First-principles data

LuU4O4S5 in I4/mmm
functional: r2SCAN meta-GGA
magnetisation: 0.41 T
spin polarisation at Fermi level: 92 %